Q: What does r2SCAN+rVV10 give for Au1 Ba1 Sb1 (space group P6_3/mmc)?
A: The density is 8.23 g/cm³, the decomposition energy (negative if stable) is -127 meV/atom, the cohesive energy is 4.01 eV atom⁻¹ and the total DOS at the Fermi energy is 0.03 per eV per atom.